Calculated properties

Calculations on the complex formed by strontium at the hafnium position and lanthanum at the zirconium position in ordered Hf₀.₅Zr₀.₅O₂ (Pc) (polar orthorhombic phase, Hf and Zr in alternate (001) planes, charge 0, spin 1/2, about C1 symmetry, nucleus: Sr with 8 O at 2.31 to 3.11 Å, part of the defect, 5.73 Å from the atom with the most spin) with HSE06 (remark: the defect's images may have set the spin's place) yield a ⁸⁷Sr quadrupole coupling e²Qq/h of -48.7 MHz, an EFG asymmetry parameter η of 0.84 and a N↑ − N↓ in the atom's Voronoi cell of 0.000 electrons. Calculations on the complex formed by chlorine at the oxygen position and chlorine at the oxygen position in cubic Cu₂O (cuprous oxide) (Pn3̄m) (most stable configuration of each charge state) with r2SCAN (remark: not checked against measurements) yield a P_min (q = 0), lowest principal value of the elastic dipole tensor Pij (P > 0 for expansion) of -10.9 eV, a middle principal value of the elastic dipole tensor Pij at q = 0 (positive = expands the crystal) of -7.3 eV and a largest eigenvalue of the defect force-dipole tensor at charge 0 (positive when the defect expands the lattice) of -4.2 eV. Calculations on the band of the C-C stretch of CH bonded to two C and Mg (the lower in wavenumber of 2 such; one mode per cell) at the reacting site after the step O-SiMe3* + MgCp2 → O-Mg(C5H5)* + Si(C5H5)Me3 (earlier: SiMe3(NMe2) binds at O-H and loses NMe2 as HNMe2) on α-cristobalite SiO2(101) with 4.9 single silanols per nm² (1.6 nm² cell) with rev-vdW-DF2 (remark: such values missed their lab check in r2SCAN+rVV10; the product may have lower forms) yield a harmonic normal-mode frequency of 1113 1/cm. Calculations on the argon interstitial in molybdite (molybdenum trioxide) with r²SCAN+rVV10 yield a Q_Bader(Ar), q = +2 of 0.04 e and a Q_Bader(Ar), q = 0 of 0.03 e. Calculations on gaseous Ni(SiHCl2)(tmeda)Cl (tmeda: tetramethylethylenediamine) with ωB97M-V//ωB97X-D3(BJ) yield a ground-state spin multiplicity (2S+1) of 1. Calculations on an ordered monolayer of the sulfonic acid C18H38O3S (R-SO3H → RSO3* + ½ H2, R = octadecyl) on clean RuAl(110) (coverage 3.19 molecules nm⁻², 2 per surface cell) with BEEF-vdW on rev-vdW-DF2 geometries (remark: not checked against measurements; r2SCAN+rVV10's magnetism here may be an artefact) yield a reaction energy per molecule relative to the uncoated surface and gas-phase molecules (negative = favorable) of -2.43 eV and a WF of the uncoated surface of 4.91 eV. With optB88-vdW//rev-vdW-DF2, we obtain for the reaction Si2H6* → SiH3SiH2* + H* on Ni/Si-terminated NiSi(111) precovered with 6.9 Cl per nm² (1.16 nm² cell) (remark: the same calculation in rev-vdW-DF2 missed its lab check on clean surfaces' barriers; the surface itself rearranges; any barrier to entering the layer is left out) a transition-state energy relative to the gas-phase reactant of -0.02 eV. Calculations on the reaction AlBr2* + F* + SiBr4(g) → AlBr3* + SiFBr3(g) at a top Al atom (originally bonded to 3 F and 3 O) on fluorinated (0001)-oriented alpha-phase Al₂O₃, fluorine areal density 10.2×10¹⁴ cm⁻² (with surface reconstruction, 1.37 nm² surface cell) with RPBE//r²SCAN+rVV10 (remark: not checked against measurements; a state may be metastable; the surface has many rebuilt forms, and lower ones may exist) yield a reaction energy of ligand uptake of 0.23 eV.